DFT results

r²SCAN+rVV10 gives Bi7RuO32N8 [P2] a formation energy of -0.74 eV/atom.

r2SCAN gives alpha-W2ZrO8 a formation energy of -2.66 eV/atom.

r²SCAN+rVV10 predicts that the neutral V_Ag defect in chalcopyrite AlAgS2 has a change of the net moment by a vacancy of 0.00 μB.

r2SCAN gives Ge11Si5O32 [P-4] a density-of-states mass of the electrons of 0.55 mₑ, a density-of-states mass of the holes of 9.22 mₑ, an electrons' least distance to the next band, among the states near their edge of 1.20 eV, an electron mass in the lightest direction of 0.53 mₑ, an electron mass in the heaviest direction of 0.57 mₑ and a distance from the electrons' edge to the other spin's of 0.00 eV.